Computed values

## Hg3Cd2Se2Te3 [Cm], neutral Se on the Te site (Se_Te) (next to 1 Cd and 3 Hg), 30-atom simulation cell, with respect to the elemental phases
DFT-HSE06 results
remark: doubtful: it includes the strain energy of another functional's geometry
formation enthalpy: -0.1 eV

## VZr3HfN5 [I4mm], neutral N vacancy (Vac_N) (next to 4 V and 2 Zr), 50-atom simulation cell, with respect to the elemental phases
DFT-PBEsol results
remark: not the ground state
formation enthalpy: 1.7 eV

## ZrTaS2Te2 [P3m1], neutral Ta-on-Zr antisite, 24-atom cell, from the pure elements
DFT-r2SCAN results
remark: doubtful: it includes the strain energy of another functional's geometry
formation enthalpy: 1.8 eV

## SnInMg14 [P4/mmm], neutral Mg vacancy (V_Mg) (site 1 of 5), 32-atom simulation cell, with respect to the elemental phases
WC results
remark: doubtful: it includes the strain energy of another functional's geometry
formation enthalpy: 0.8 eV

## K3ScV2O8 [P-3m1], neutral O vacancy (2-fold site), 42-atom cell, from the pure elements
DFT-r2SCAN results
formation enthalpy: 5.3 eV

## TiMo3S6Te2 [P1], neutral Mo vacancy (site 3 of 3), 24-atom cell, from the pure elements
DFT (LDA) results
remark: doubtful: it includes the strain energy of another functional's geometry
formation enthalpy: 6.3 eV

## WNbSiC3 [P3m1], neutral Si on the W site (Si_W), 24-atom simulation cell, with respect to the elemental phases
DFT (LDA) results
remark: doubtful: it includes the strain energy of another functional's geometry
formation enthalpy: -0.7 eV

## Mo3Zr3N4 [R32], neutral N vacancy (V_N) (site 2 of 2), 40-atom simulation cell, with respect to the elemental phases
DFT-HSE06 results
remark: doubtful: it includes the strain energy of another functional's geometry
formation enthalpy: 2.4 eV

## Fr3As [P63/mmc], neutral interstitial H (H_i), 24-atom simulation cell, with respect to the elemental phases
DFT-HSE06 results
remark: doubtful: it includes the strain energy of another functional's geometry
formation enthalpy: 0.5 eV

## Zr3Y5N8 [R-3m], neutral N vacancy (V_N) (next to 4 Y and 2 Zr), 32-atom simulation cell, with respect to the elemental phases
SevenNet-0 (machine-learned potential) results
formation enthalpy: 3.6 eV

## Hg2CdS3 [Cm], neutral Hg on the S site (Hg_S) (next to 1 Cd and 3 Hg), 30-atom simulation cell, with respect to the elemental phases
MACE-MPA-0 (machine-learned potential) results
formation enthalpy: 1.6 eV

## MoW8 [I4/mmm], neutral Mo on the W site (Mo_W) (next to 2 Mo and 6 W), 27-site supercell, μ_W at the W-rich limit
DFT-PBEsol results
formation enthalpy: 0.0 eV

## Hg2Zn5Te7 [R3m], neutral Hg vacancy (site 1 of 2), 42-atom cell, from the pure elements
r2SCAN+D3(BJ)-ATM results
remark: doubtful: it includes the strain energy of another functional's geometry
formation enthalpy: 1.4 eV

## Rh3Lu5 [P63/mcm], neutral Lu vacancy (V_Lu) (3-fold site), 32-site supercell, μ_Rh at the Rh-rich limit
DFT-PBEsol results
formation enthalpy: 1.6 eV

## Hf2ZrAgN [P4/mmm], neutral Ag vacancy, 30-atom cell, from the pure elements
DFT-HSE06 results
remark: doubtful: it includes the strain energy of another functional's geometry
formation enthalpy: 3.5 eV

## Al3NiPt2 [R3m], neutral Pt vacancy (V_Pt) (next to 5 Al and 3 Ni), 24-atom simulation cell, with respect to the elemental phases
DFT-r2SCAN results
formation enthalpy: 3.1 eV